Simulation summary

When monolayer W0.5Mo0.5S2 stacked on monolayer WSe2 is calculated with r²SCAN+rVV10 with HSE06 band edges, the electron barrier from WSe2 into W0.5Mo0.5S2 is -0.481 eV.

When fluorite ThO2(110) on a β-ZrMo2O8(001) substrate is calculated with r²SCAN+rVV10, the work of separation W_sep is 1.20 J m-2, the shortest film–substrate distance is 1.88 Å and the interface dipole is -2.46 eV.

We ran r2SCAN on Hf in place of Si at the interface of SiO2 on Si(111), abrupt model (1.95×10¹⁴ per cm²) (remark: a nearly equal site gives another shift; a lone dopant may differ; an idealized interface; this method failed its lab check) and found that its solute segregation energy ΔE_seg referenced to a bulk-like site in Si is -3.98 eV and its electron potential energy step due to the dopant, SiO2 side minus Si side is -0.26 eV.

When orthorhombic Zn2SnO4(001) [spinel (100)] on a tetragonal CuInSe2(101) substrate is calculated with r²SCAN+rVV10, the work of separation W_sep is 0.75 J m-2, the shortest film–substrate distance is 1.95 Å and the interface dipole is -0.37 eV.

When crystalline Ta3MoC4 on amorphous HfSiO4 with 7 O/nm² between them is calculated with r²SCAN with HSE06 band edges (remark: a learned potential made the glass; doubtful), the Schottky barrier Φp is 4.219 eV.

When a V3Pt contact on InP(100) is calculated with r2SCAN, the interfacial energy per unit area (γ_int) is 0.51 J m-2.

When Ge in place of Ga at the interface of Au(001) on β-Ga2O3(100) (2.83×10¹⁴ per cm²) is calculated with r2SCAN (remark: a lone dopant may differ; an idealized interface; this method failed its lab check on Si and Ge), the E_seg from bulk β-Ga2O3 is -0.65 eV and the ΔSBH for electrons (doped − undoped) is 0.14 eV.

When monolayer PdS2 stacked on monolayer WSSe is calculated with r²SCAN+rVV10 with HSE06 band edges (remark: this method failed a lab check: barrier for holes), the hole barrier from WSSe into PdS2 is 0.958 eV.